Zn2As2O7 [C2/m], biaxial ε∥ = +1%, (010) plane | DFT-r2SCAN | mean electron effective mass: 0.30 electron masses
ordered Ge0.5Si0.5O2 [F-43m] | DFT-PBE | mean electron effective mass: 0.48 electron masses